| formula | symmetry | case | functional | remark | result |
|---|---|---|---|---|---|
| an O vacancy near the interface of HfO2 on GaN(0001) | - | 3.9 Å into the amorphous HfO2 from interface 2, the N face, (000-1), of GaN against HfO2, at a site bonded to 4 Hf | HSE | one site in one model; a metastable level; this method missed its lab check | vertical charge transition level above the GaN VBM (charge +1 → 0) 3.70 eV; energy gained by relaxing the defect in charge state 0 from the geometry of charge state +1 1.03 eV; vertical charge transition level above the GaN VBM (charge 0 → +1) 1.60 eV; energy gained by relaxing the defect in charge state +1 from the geometry of charge state 0 1.07 eV; configuration coordinate displacement ΔQ for the +1/0 transition 4.9 amu^½ Å |
| polar Pca2_1 Hf₀.₅Zr₀.₅O₂(001) slab between the Ti faces of two TiN(111) electrodes shorted together | - | 8 cation planes across the film, ordered alloy, misfit taken up by straining the rock-salt TiN, abrupt single-domain approximation, P measured from cubic fluorite, 1/2 O inserted per terminal cation at the top interface, downward polarization | PBEsol with a finer k-mesh on r²SCAN+rVV10 geometries | the same calculation in HSE06 missed its lab check; the film became distorted at an interface | electron Schottky barrier height with polarization pointing away from the interface 0.64 eV; n-type Schottky barrier with polarisation pointing towards the interface 0.32 eV |
| BiSbTe₃ | P2/m | Ti interstitial, chemically ordered alloy | r²SCAN+rVV10 | the spin is unsure; a lower state may be missing | unpaired electron number in the q = +3 state 1; unpaired electron number in the q = 0 state 2; m_loc(Ti), q = +3, PAW-sphere projection 0.91 μB; m_loc(Ti), q = 0, PAW-sphere projection 1.22 μB |
| bare alpha-Al₂O₃ (0001) | - | surface O atom (bonded to 3 Al, and to In of the adsorbate; 0.1 Å below the adsorbate-free surface's top heavy atom; one of 3 alike) beside intact adsorbed InCl3, adsorbed at an areal density of 0.73/nm² | r²SCAN on r²SCAN+rVV10 geometries | - | Bader charge on O in the ground state -1.59 e; Bader charge of O with the core hole (hole charge included) -0.94 e |
| in-plane migration of the substitutional Ag plus Ni-site vacancy pair along the Σ3 (111)[1-10] symmetric tilt boundary of NiAl with the CsCl structure | - | - | r²SCAN | not checked against measurements | E_segr vs the same defect in bulk NiAl (<0 = bound) -0.89 eV |
| amorphous InZnO_x (In/Zn = 5/1) | - | In atom (with a share of the trapped electrons; neighbours O at 2.14, 2.16, 2.17 and 2.18 Å; nearest metal In at 3.05 Å; 5.47 Å from the defect) at interstitial H (charge -1; as a hydroxyl; nearest metals In at 2.6 Å, In at 2.7 Å, In at 2.7 Å, In at 3.0 Å and In at 3.1 Å) | HSE06 on r²SCAN geometries | such values missed their lab check, which had only other elements; a learned potential made the glass; it may ionize in a larger cell; metals trap two of the electrons, and in HSE06 such forms are almost never as stable as charge +1; includes a lasting rearrangement of the glass | C_Q (e²qQ/h) of ¹¹⁵In -89 MHz; asymmetry parameter of the nuclear quadrupole interaction 0.47 |
| amorphous GeSe2 | - | reaction Ge-Se + HCl → Ge-Cl + H-Se of one molecule with one Ge-Se bond, at one 2.35 Å bond picked as typical, with the attacked Ge bonded to 4 Se, and the leaving Se to 2 Ge at an angle of 107° to the bond | r²SCAN on r²SCAN+rVV10 geometries | the same calculation in r2SCAN+rVV10 missed its lab check on reaction energies; a learned potential made the glass | ΔE_rxn (vs. free molecule + empty glass, negative = favourable) 0.67 eV |
| α-cristobalite SiO₂(101) with a single-silanol density of 4.9 nm⁻² | - | reaction O-H* + Si2Cl6 + H2O → O-Si(SiCl3)Cl2* + HCl + H2O (first ligand exchange; SiCl3 = trichlorosilyl), simulation cell of area 1.63 nm² | HSE06-D3(BJ)//r²SCAN+rVV10 with a ωB97M-V cluster correction | not checked against measurements | coadsorption energy of both molecules in the pre-reaction state, negative when bound -1.43 eV; E_rxn (non-interacting reactants to non-interacting products) -0.71 eV; pre-desorption reaction energy E_rxn (vs. separated reactants) -1.58 eV; energy of desorption of both gaseous products 0.87 eV |
| protonolysis reaction Sn(CH₃)₄(g) + HBr(g) → Sn(CH₃)₃Br(g) + CH₄(g) | - | - | ωB97M-V//ωB97X-D3(BJ) | - | ratio of the Eckart tunneling-corrected to the uncorrected rate constant for the highest TS at 100 °C 2.2; ratio of the Eckart tunneling-corrected to the uncorrected rate constant for the highest TS at 200 °C 1.6; ratio of the Eckart tunneling-corrected to the uncorrected rate constant for the highest TS at 300 °C 1.4; ratio of the Eckart tunneling-corrected to the uncorrected rate constant for the highest TS at 400 °C 1.3 |
| 2H-aluminium nitride | - | C-Ge pair (C_N–Ge_Al), charge -2, atom: Al with 3 N at 1.91 to 1.92 Å and 1 C at 1.92 Å, 1.9 Å from the defect | r²SCAN | - | ground-state Bader charge of Al 2.38 e; Δq_Bader(Al) relative to the pristine bulk -0.03 e |
| CuCl surface with (110) orientation | - | reaction Cu* + Cl* + DME(g) → Cu vacancy + CuCl(DME)(g) (DME = 1,2-dimethoxyethane) at a top Cu atom (originally bonded to 3 Cl), cell area 1.60 nm² | r²SCAN+rVV10 | not checked against measurements; the whole slab distorted, so it may not be the real surface | overall reaction energy per removed atom 1.32 eV |
| amorphous GaZnO_x (Ga/Zn = 1/2) | - | Zn atom (bonded to 4 O; 3.84 Å from the defect) at an O vacancy holding two H (charge 0; as two H on metals; the missing O was bonded to 1 Ga and 3 Zn; nearest metals Ga at 1.7 Å, Zn at 2.2 Å, Zn at 2.4 Å, Zn at 2.5 Å and Zn at 3.3 Å) | r²SCAN | such values missed their lab check; a learned potential made the glass; includes a lasting rearrangement of the glass | QCC C_Q for Zn-67 22.3 MHz; asymmetry parameter of the nuclear quadrupole interaction 0.24 |